Computed values

Formula & System & Method & Remark & Hf 4f7/2 binding energy shift relative to the substrate peak [eV] \\
\hline
bare monoclinic HfO2(001) & surface Hf atom (bonded to 5 O, and to N of the adsorbate; 0.6 Å below the adsorbate-free surface's top heavy atom; one of 2 alike) beside reacted Ta(NMe2)5 (split into C8H24N4Ta (on Hf and O) and C2H6N (on Hf)), coverage 0.95 per nm² & PBEsol ΔSCF on r2SCAN+rVV10 geometries & its lab check passed, but had no case like this; the surface is metastable, as it has a lower form; includes a rearrangement of the slab; other products may be lower; less sure for a transition metal in a compound & -0.44 \\